Simulation summary

r²SCAN run on cubic MnNi7 in Fm-3m, no. 225 finished: calculated density = 8.92 g/cm^3, decomposition energy (negative if stable) = 17 meV/atom, atomisation energy per atom = 4.56 eV atom⁻¹, electronic density of states at the Fermi level N(EF) = 0.92 per eV per atom
r²SCAN run on orthorhombic Rb2NpF6 in Cmcm, no. 63 finished: Wulff shape flatness = 1.14, particle elongation (Gibbs–Wulff construction) = 1.01, Wulff crystal sphericity = 0.93